First-principles data

SevenNet-0 (machine-learned potential) predicts that tetragonal Ni3PdSi4 (I4mm, No. 107) has a highest zone-centre vibration of the computed cell of 404.7 cm⁻¹.

PET-OMat-S (machine-learned potential) predicts that orthorhombic Au2Ag4InSn3 (Amm2, No. 38) has a highest zone-centre vibration of the computed cell of 134.8 cm⁻¹.

PBEsol predicts that orthorhombic Hf4ZrSnN8 (Amm2, No. 38) has a highest zone-centre vibration of the computed cell of 728.5 cm⁻¹.

PBEsol predicts that monoclinic Rb3RhClF5 (Cm, No. 8) has a highest zone-centre vibration of the computed cell of 505.9 cm⁻¹.

SevenNet-0+D3(BJ) (machine-learned potential) gives Zn3Sn2SiO9 (C2) a highest zone-centre vibration of the computed cell of 927.1 cm⁻¹ and an energy of mixing from ZnSiO3 and ZnSnO3 in the Amm2 structure of -3.456 meV/atom.

MACE-MPA-0 (machine-learned potential) predicts that tetragonal Ru2Pt2CuAgAl12 (I4mm, No. 107) has a highest zone-centre vibration of the computed cell of 387.1 cm⁻¹.

PET-OMat-S (machine-learned potential) gives Cd3Pb2Sn3S8 (Pmm2) a highest zone-centre vibration of the computed cell of 248.6 cm⁻¹ and an energy of mixing from Pb5Sn3S8 and Cd5Sn3S8 in the Pmm2 structure of 26.99 meV/atom.

PBEsol gives monoclinic Cs4BiSbO5 (Cm, No. 8) a highest zone-centre vibration of the computed cell of 676.2 cm⁻¹.

SevenNet-0 (machine-learned potential) gives rhombohedral Sn6B3O9BrCl2 (R3, No. 146) a highest zone-centre vibration of the computed cell of 1162 cm⁻¹ and an energy of mixing from Sn2BO3Br and Sn2BO3Cl in the P321 structure of 1.662 meV/atom.

SevenNet-0 (machine-learned potential) predicts that orthorhombic AuCd2GaO4 (Aem2, No. 39) has a highest zone-centre vibration of the computed cell of 579.6 cm⁻¹.

PET-MAD-S 1.6 (machine-learned potential) predicts that Sr4SiGeF16 (C2/m) has a highest zone-centre vibration of the computed cell of 812.4 cm⁻¹ and an energy of mixing from Sr2SiF8 and Sr2GeF8 in the C2/m structure of 1.328 meV/atom.

PET-OMat-S (machine-learned potential) predicts that orthorhombic Ba3Sr3Mg3ZnHg2N3 (Pmmm, No. 47) has a highest zone-centre vibration of the computed cell of 527.7 cm⁻¹ and an energy of mixing from BaSrMgZnN and BaSrMgHgN in the Pmmm structure of 0.423 meV/atom.